First-principles data

Formula & Case & Functional & B-Cl distance (bond that the reaction forms) [Å] & B-Cl Mayer bond order (bond that the reaction forms) \\
\hline
RhBr(CO)$_{2}$···BBr$_{2}$Cl product complex formed by gas-phase ligand exchange between RhCl(CO)$_{2}$ and BBr$_{3}$ & spin multiplicity 1 & ωB97X-D3(BJ) & 1.78 & 1.28 \\
intermediate in the gas-phase ligand-exchange reaction ZrCl$_{4}$ + BBr$_{3}$ → ZrBrCl$_{3}$ + BBr$_{2}$Cl & in the singlet state, with the new bonds and those yet to be cleaved & ωB97X-D3(BJ) & 1.87 & 0.96 \\